DFT results

Within r²SCAN on HSE06 geometries, the Hf self-interstitial (Hf(i)) in monoclinic hafnium oxide (charge -1, spin 1/2, about C1 symmetry, nucleus: Hf with 7 O at 2.12 to 2.28 Å and 1 Hf at 2.65 Å, 2.65 Å from the atom with the most spin) (remark: hardly checked against measurements for such a metal; the orbital term is left out, and may be large; the isotropic part lacks core polarization) is found to have an isotropic ¹⁷⁷Hf hyperfine coupling a of 74.6 MHz and an axial ¹⁷⁷Hf hyperfine coupling b (A∥ = a + 2b) of 10.3 MHz.